Computed values

formula & symmetry & functional & result \\
\hline
ZrMnSb & F-43m & r2SCAN & bulk modulus 87 GPa \\
BaLaGaTcO6 & R3 & HSE06 & calculated band gap 2.9 eV \\